Simulation summary

compound; case; theory; remark; result
Si(100)(2×1) with two Br atoms per dimer (one on each Si); etch step (*Si)2(*SiBr)SiBr + H2O(g) → (*Si)2SiBr(OH) + *SiHBr (H2O breaking the Si-Si dimer bond), 1.18 nm² cell; transition-state theory on HSE06-D3(BJ)//r2SCAN+rVV10 with a ωB97M-V cluster correction; r2SCAN+rVV10 missed its lab check on barriers; "log₁₀ of the surface reaction rate constant k (s⁻¹) from the adsorbed state at 25 °C -18.6; log₁₀ of the surface reaction rate constant k (s⁻¹) from the adsorbed state at 250 °C -5.7"
OH-terminated α-cristobalite SiO2(101) with 4.9 OH nm⁻² as single silanols; "reaction O-WF5* + iPrOH → O-WF4(OiPr)* + HF (co-reactant's ligand exchange; following O-H* + WF6 → O-WF5* + HF; the grafted W is bonded to one O of the surface), 1.63 nm² cell"; transition-state theory on HSE06-D3(BJ)//r2SCAN+rVV10; r2SCAN+rVV10 missed its lab check on barriers; "log10 k for the surface reaction of the adsorbed reactant (k in s⁻¹, 300 °C) 2.8; log10 k for the surface reaction of the adsorbed reactant (k in s⁻¹, 400 °C) 4.2"
F/Ge(110) at a coverage of one F on every top-layer Ge atom; "etch step (*Ge)GeF3 + *Ge-F → *Ge + *Ge + GeF4(g) (GeF4 leaving, with a neighbour's F; once the site has reacted with 2 F2), 1.36 nm² cell"; transition-state theory on HSE06-D3(BJ)//r2SCAN+rVV10; r2SCAN+rVV10 missed its lab check on barriers; "common logarithm of the barrier-crossing rate coefficient in s⁻¹ at 25 °C -5.6; common logarithm of the barrier-crossing rate coefficient in s⁻¹ at 250 °C 2.3; common logarithm of the barrier-crossing rate coefficient in s⁻¹ at 600 °C 6.5"
4H-SiC(0001), with one H on each top Si atom; "etch step (*C)2Si(OH)2 + H2O(g) + H2O(g) → (*C)Si(OH)3 + *CH + H2O(g) (H2O breaking the Si-C back bond, with a second H2O as the proton's relay; once the site has reacted with 1 H2O), 0.98 nm² cell"; transition-state theory on rev-vdW-DF2//r2SCAN+rVV10; "r2SCAN+rVV10 missed its lab check on barriers; a higher saddle may lie on the way; on the hexagonally stacked one of this polytype's two terraces"; "log₁₀ of the surface reaction rate constant k (s⁻¹) from the adsorbed state at 25 °C -36.9; log₁₀ of the surface reaction rate constant k (s⁻¹) from the adsorbed state at 250 °C -16.7; log₁₀ of the surface reaction rate constant k (s⁻¹) from the adsorbed state at 600 °C -6.0"